Simulation summary

Task: estimate the r2SCAN result for C substituting for Si at the coincidence interface of tetragonal MoSi2(110) with β-Si3N4(0001) (substituting on the most compressed Si site, one solute atom per 0.53 nm², matched at 3:1 surface cells, rotated by 29.9°, Si3N4 strained by 3.1% and 2.8%) (remark: not checked against measurements; an idealized interface, with no sites tried inside the Si3N4; the solute relaxes over 1 Å off that site).
Answer: impurity segregation energy with respect to a substitutional lattice site in bulk MoSi2 (negative if bound) -1.59 eV

Task: estimate the r2SCAN result for Sb on the Si site at the (112)[1-10] symmetric tilt grain boundary in C11b MoSi2 (solute replacing Si at 2.8 Å from the GB plane, coverage of 1 atom per 0.82 nm²) (remark: not checked against measurements).
Answer: impurity segregation energy with respect to a substitutional lattice site in bulk MoSi2 (negative if bound) -0.37 eV